## natively oxidized Cu (modeled by Cu<sub>2</sub>O(100), 5.6 μ-OH/nm²) vs amorphous SiO<sub>2</sub> (4.1 OH/nm²), initial uptake of tetraisopropoxohafnium with no inhibitor, gas-phase precursor at a pressure of 10 Pa
transition-state theory on rev-vdW-DF2//r2SCAN+rVV10 (no better than guessing on published processes) results
remark: this method missed its lab check on sticking probabilities; first steps on ideal surfaces, not a film's selectivity; one patch of a glass that a learned potential made; the slab has a lower form; this approach missed its lab check on selectivity
lg of the uptake rate on surface-oxidised Cu relative to that on SiO<sub>2</sub>, at 150 °C: 0.0
lg of the uptake rate on surface-oxidised Cu relative to that on SiO<sub>2</sub>, at 250 °C: 0.0
lg of the uptake rate on surface-oxidised Cu relative to that on SiO<sub>2</sub>, at 350 °C: 0.2